Computed values

When an O atom (bonded to 1 In and 2 Ga; 2.89 Å from the defect) at an O vacancy (charge +2; the missing O was bonded to 3 In and 1 Ga; nearest metals In at 2.2 Å, Ga at 2.2 Å, In at 2.4 Å, In at 2.9 Å and Zn at 3.5 Å) in amorphous InGaZnO$_{4}$ (a-InGaZnO$_{4}$) is calculated with LAK on r2SCAN geometries (remark: such values missed their lab check; a learned potential made the glass), the ¹⁷O quadrupole coupling C_Q (eQV_zz/h) is 6.21 MHz.